First-principles data

layer-ordered wurtzite AlN with Y on 8.33% of cation sites, all in every second (0001) cation layer, fully relaxed Al44Y4N48 supercell, single-domain; r²SCAN+rVV10 (remark: not checked against measurements); piezoelectric coefficient e33 1.59 C/m2; piezoelectric coefficient e31 -0.63 C/m2; piezoelectric coefficient e15 -0.37 C/m2; piezoelectric stress constant e31,f of a clamped thin film -1.15 C/m2
polar orthorhombic (Pca21) ZrO2 with Tb on 6.25% of the cation sites and compensating vacancies on 1.56% of the O sites, stress-free, one Zr30Tb2O63 SQS, monodomain, 1 = long axis, 3 = polarization direction with fluorite as the nonpolar reference; DFT (LDA) (remark: not checked against measurements); piezoelectric coefficient e33 -1.31 C/m2; piezoelectric coefficient e31 0.08 C/m2; piezoelectric coefficient e32 -1.54 C/m2; piezoelectric coefficient e15 0.06 C/m2; piezoelectric coefficient e24 0.92 C/m2
wurtzite AlN co-doped with Ca (12.5% of cation sites) and Hf (12.5% of cation sites), fully relaxed, single Al36Ca6Hf6N48 SQS, single domain; DFT (r2SCAN) (remark: not checked against measurements); piezoelectric coefficient e33 1.86 C/m2; piezoelectric coefficient e31 -0.63 C/m2; piezoelectric coefficient e15 -0.27 C/m2; piezoelectric stress constant e31,f of a clamped thin film -1.51 C/m2
Y-doped wurtzite GaN with Y on 8.33% of cation sites, (0001) film, biaxial strain ε = -1%, one Ga44Y4N48 quasirandom cell, no domain walls; DFT (r2SCAN) (remark: not checked against measurements); piezoelectric coefficient e33 0.90 C/m2; piezoelectric coefficient e31 -0.57 C/m2; piezoelectric coefficient e15 -0.36 C/m2; piezoelectric stress constant e31,f of a clamped thin film -0.85 C/m2
Lu-doped wurtzite GaN with Lu on 33.3% of cation sites, (0001) film, biaxial strain ε = -1%, one Ga32Lu16N48 quasirandom cell, no domain walls; DFT (LDA) (remark: not checked against measurements); piezoelectric coefficient e33 1.47 C/m2; piezoelectric coefficient e31 -0.59 C/m2; piezoelectric coefficient e15 -0.36 C/m2; piezoelectric stress constant e31,f of a clamped thin film -1.37 C/m2
polar orthorhombic (space group No. 29) HfO2 with Si on 3.12% of cation sites and uncompensated V_O on 3.12% of the O sublattice, stress-free, one Hf31SiO62 SQS, monodomain, 1 = long axis, 3 = polarization direction with fluorite as the nonpolar reference; DFT (LDA) (remark: not checked against measurements); piezoelectric coefficient e33 -1.70 C/m2; piezoelectric coefficient e31 -1.14 C/m2; piezoelectric coefficient e32 -1.23 C/m2; piezoelectric coefficient e15 -0.12 C/m2; piezoelectric coefficient e24 0.79 C/m2
polar orthorhombic (Pca21) Hf0.5Zr0.5O2 with Y on 6.25% of the cation sites, Ga on 6.25% of the cation sites and compensating vacancies on 3.12% of the O sites, stress-free, one quasi-random Hf14Zr14Y2Ga2O62 cell, single domain, axis 1 the long one and 3 along the polarization as counted from fluorite; DFT (LDA) (remark: not checked against measurements); piezoelectric coefficient e33 -0.88 C/m2; piezoelectric coefficient e31 0.57 C/m2; piezoelectric coefficient e32 -1.94 C/m2; piezoelectric coefficient e15 0.20 C/m2; piezoelectric coefficient e24 0.82 C/m2
wurtzite AlN with Mg on 33.3% of the cation sites and V on 16.7% of the cation sites, stress-free, one quasi-random Al24Mg16V8N48 cell, single domain; DFT (PBEsol) (remark: not checked against measurements; the gap is narrow, which makes responses unsure; functionals disagree widely); piezoelectric coefficient e33 2.50 C/m2
In-doped wurtzite GaN with In on 8.33% of cation sites, (0001) film, biaxial strain ε = +2%, one Ga44In4N48 quasirandom cell, no domain walls; r²SCAN+rVV10 (remark: not checked against measurements); piezoelectric coefficient e33 1.09 C/m2; piezoelectric coefficient e31 -0.27 C/m2; piezoelectric coefficient e15 -0.22 C/m2; piezoelectric stress constant e31,f of a clamped thin film -0.56 C/m2
wurtzite Al0.75Sc0.25N with 18.8% Ca on the cation sublattice compensated by V_N on 6.25% of N sites, fully relaxed, single Al27Sc12Ca9N45 SQS, single domain; DFT (r2SCAN) (remark: not checked against measurements); piezoelectric coefficient e33 2.57 C/m2; piezoelectric coefficient e31 -0.46 C/m2; piezoelectric coefficient e15 -0.22 C/m2; piezoelectric stress constant e31,f of a clamped thin film -2.29 C/m2
wurtzite Al0.67Sc0.33N with Ga on 16.7% of the cation sites, (0001) film at -3% biaxial strain, one quasi-random Al24Sc16Ga8N48 cell, single domain; DFT (PBEsol) (remark: not checked against measurements); piezoelectric coefficient e33 1.33 C/m2; piezoelectric coefficient e31 -0.76 C/m2; piezoelectric coefficient e15 -0.48 C/m2; piezoelectric stress constant e31,f of a clamped thin film -1.40 C/m2
wurtzite AlN with Be on 16.7% of the cation sites and Ti on 16.7% of the cation sites, stress-free, one quasi-random Al32Be8Ti8N48 cell, single domain; DFT (r2SCAN) (remark: not checked against measurements); piezoelectric coefficient e33 2.21 C/m2; piezoelectric coefficient e31 -0.42 C/m2; piezoelectric coefficient e15 -0.07 C/m2; piezoelectric stress constant e31,f of a clamped thin film -1.42 C/m2
wurtzite ZnO:La with 8.33% cation-site substitution and 4.17% of cation sites vacant for charge compensation, fully relaxed, single Zn42La4O48 SQS, single domain; DFT (PBEsol) (remark: not checked against measurements); piezoelectric coefficient e33 1.20 C/m2; piezoelectric coefficient e31 -0.44 C/m2; piezoelectric coefficient e15 -0.30 C/m2; piezoelectric stress constant e31,f of a clamped thin film -1.01 C/m2
polar orthorhombic (Pca21) ZrO2 with Sr on 6.25% of the cation sites and compensating vacancies on 3.12% of the O sites, (001) thin film under -2% epitaxial strain, equal biaxial, one Zr30Sr2O62 SQS supercell, single-domain, Cartesian 1 along the longest lattice vector of the polar cell, 3 along +P with fluorite as the zero of polarization; DFT (r2SCAN) (remark: not checked against measurements; functionals disagree widely); piezoelectric coefficient e33 -0.84 C/m2
polar Pca2₁ orthorhombic Hf0.5Zr0.5O2, (001) thin film under 0% epitaxial strain, equal biaxial, one Hf16Zr16O64 SQS supercell, single-domain, Cartesian 1 along the longest lattice vector of the polar cell, 3 along +P with fluorite as the zero of polarization; DFT (r2SCAN) (remark: not checked against measurements); piezoelectric coefficient e33 -1.38 C/m2; piezoelectric coefficient e31 -1.87 C/m2; piezoelectric coefficient e32 -1.66 C/m2; piezoelectric coefficient e15 -0.30 C/m2; piezoelectric coefficient e24 0.68 C/m2
polar orthorhombic HfO2 doped with 6.25% Y (cation-site basis) with both compensating (1.56%) and uncompensated (3.12%) vacancies on the O sites, stress-free, one Hf30Y2O61 SQS, monodomain, 1 = long axis, 3 = polarization direction with fluorite as the nonpolar reference; DFT (LDA) (remark: not checked against measurements; an electronic state is unsure); piezoelectric coefficient e33 -1.57 C/m2; piezoelectric coefficient e31 -0.97 C/m2; piezoelectric coefficient e32 -1.20 C/m2; piezoelectric coefficient e15 -0.10 C/m2; piezoelectric coefficient e24 0.65 C/m2
polar orthorhombic (Pca21) ZrO2 with La on 12.5% of the cation sites and compensating vacancies on 3.12% of the O sites, (001) thin film under +2% epitaxial strain, equal biaxial, one Zr28La4O62 SQS supercell, single-domain, Cartesian 1 along the longest lattice vector of the polar cell, 3 along +P with fluorite as the zero of polarization; r²SCAN+rVV10 (remark: not checked against measurements; the polar phase is strongly distorted); piezoelectric coefficient e33 -0.55 C/m2; piezoelectric coefficient e31 -1.64 C/m2; piezoelectric coefficient e32 -1.65 C/m2; piezoelectric coefficient e15 -0.11 C/m2; piezoelectric coefficient e24 0.77 C/m2
polar orthorhombic ZrO2 (space group Pca2_1) with 3.12% of the cations replaced by Ba and 6.25% by Ta, stress-free, one Zr29Ta2BaO64 SQS, monodomain, 1 = long axis, 3 = polarization direction with fluorite as the nonpolar reference; hybrid DFT (HSE06) (remark: not checked against measurements); piezoelectric coefficient e33 -1.57 C/m2; piezoelectric coefficient e31 -2.54 C/m2; piezoelectric coefficient e32 -1.86 C/m2; piezoelectric coefficient e15 -0.32 C/m2; piezoelectric coefficient e24 0.73 C/m2
wurtzite GaN with Sc on 50% of the cation sites, (0001) film at -1% biaxial strain, one quasi-random Ga24Sc24N48 cell, single domain; r²SCAN+rVV10 (remark: not checked against measurements); piezoelectric coefficient e33 2.25 C/m2; piezoelectric coefficient e31 -0.63 C/m2; piezoelectric coefficient e15 -0.24 C/m2; piezoelectric stress constant e31,f of a clamped thin film -2.35 C/m2
aluminum- and germanium-doped Pca2_1 ZrO2 with the two dopants on 12.5% and 6.25% of the cation sites respectively and 3.12% of the O sites vacant for charge compensation, stress-free, one Zr26Al4Ge2O62 SQS, monodomain, 1 = long axis, 3 = polarization direction with fluorite as the nonpolar reference; DFT (LDA) (remark: not checked against measurements; the polar phase is strongly distorted); piezoelectric coefficient e33 -1.59 C/m2; piezoelectric coefficient e31 0.05 C/m2; piezoelectric coefficient e32 -1.16 C/m2; piezoelectric coefficient e15 0.28 C/m2; piezoelectric coefficient e24 1.18 C/m2
polar orthorhombic ZrO2 (space group Pca2_1) with 3.12% of the cations replaced by Sc and 3.12% by Ta, stress-free, one Zr30ScTaO64 SQS, monodomain, 1 = long axis, 3 = polarization direction with fluorite as the nonpolar reference; DFT (LDA) (remark: not checked against measurements); piezoelectric coefficient e33 -1.75 C/m2; piezoelectric coefficient e31 -1.26 C/m2; piezoelectric coefficient e32 -1.71 C/m2; piezoelectric coefficient e15 -0.20 C/m2; piezoelectric coefficient e24 0.77 C/m2
lanthanum- and yttrium-doped Pca2_1 Hf0.5Zr0.5O2 with the two dopants on 3.12% and 3.12% of the cation sites respectively and 1.56% of the O sites vacant for charge compensation, stress-free, one Hf15Zr15LaYO63 SQS, monodomain, 1 = long axis, 3 = polarization direction with fluorite as the nonpolar reference; DFT (PBEsol) (remark: not checked against measurements); piezoelectric coefficient e33 -1.48 C/m2; piezoelectric coefficient e31 -1.35 C/m2; piezoelectric coefficient e32 -1.65 C/m2; piezoelectric coefficient e15 -0.21 C/m2; piezoelectric coefficient e24 0.67 C/m2
wurtzite AlN co-doped with Ca (8.33% of cation sites) and Zr (8.33% of cation sites), (0001) film, biaxial strain ε = 0%, one Al40Ca4Zr4N48 quasirandom cell, no domain walls; DFT (LDA) (remark: not checked against measurements); piezoelectric coefficient e33 1.93 C/m2; piezoelectric coefficient e31 -0.72 C/m2; piezoelectric coefficient e15 -0.40 C/m2; piezoelectric stress constant e31,f of a clamped thin film -1.59 C/m2
wurtzite AlN co-doped with Li (8.33% of cation sites) and Hf (16.7% of cation sites), fully relaxed, single Al36Hf8Li4N48 SQS, single domain; DFT (r2SCAN) (remark: not checked against measurements); piezoelectric coefficient e33 2.28 C/m2; piezoelectric coefficient e31 -0.60 C/m2; piezoelectric coefficient e15 -0.35 C/m2; piezoelectric stress constant e31,f of a clamped thin film -1.73 C/m2